DFT results

orthorhombic Y5Ge4 (Cmce) / DFT (r2SCAN) / wavelength of the reflectance dip 390 nm / reflectance R(λ_dip) 38 %
tetragonal CaRhCuSi2 (I-4m2) / DFT (r2SCAN) / ε_2 at 0.5 eV excluding the intraband (Drude) term 64 / ε_2 at 0.75 eV excluding the intraband (Drude) term 54 / ε_2 at 1 eV excluding the intraband (Drude) term 39 / ε_2 at 1.25 eV excluding the intraband (Drude) term 19 / ε_2 at 1.5 eV excluding the intraband (Drude) term 13 / ε_2 at 2 eV excluding the intraband (Drude) term 6.9